PBEsol+DMFT at 600 K, paramagnetic predicts that double perovskite La2MnO6Ti has a largest instantaneous local moment along one axis by DMFT of 4.80 μB, a paramagnet's largest lasting local moment along one axis by DMFT of 4.78 μB and a gap of the paramagnet by DMFT of 2.43 eV.
r2SCAN+DMFT at 600 K, paramagnetic predicts that fresnoite-type Cs2O8V3 has a largest instantaneous local moment along one axis by DMFT of 1.60 μB, a paramagnet's largest lasting local moment along one axis by DMFT of 0.95 μB and a gap of the paramagnet by DMFT of 1.25 eV.
PBEsol+DMFT at 600 K, paramagnetic predicts that the strontium nickel oxide SrNi4O8 (R-3m) has a largest instantaneous local moment along one axis by DMFT of 1.85 μB, a paramagnet's largest lasting local moment along one axis by DMFT of 1.78 μB and a gap of the paramagnet by DMFT of 0.8 eV.
PBEsol+DMFT at 600 K, paramagnetic predicts that the zinc vanadium oxide Zn2VO4 (Imma) has a largest instantaneous local moment along one axis by DMFT of 1.54 μB, a paramagnet's largest lasting local moment along one axis by DMFT of 0.98 μB and a gap of the paramagnet by DMFT of 0.0 eV.